DFT results

At the PBEsol ΔSCF on r2SCAN+rVV10 geometries level, a surface Cu atom (bonded to 9 Cu, and to Cl of the adsorbate; level with the adsorbate-free surface's top heavy atom; one of 4 alike) beside reacted Si(nPr)Cl3 (split into C3H7Cl2Si (on Cu) and Cl (on Cu)) on bare Cu(111) (coverage 1.14 per nm²) (remark: its lab check passed, but had no case like this; other products may be lower) shows a Cu 2p3/2 core-level binding energy relative to EF (calibrated against one experimental peak) of 932.58 eV and a Cu 2p3/2 binding energy shift relative to the substrate peak of -0.23 eV.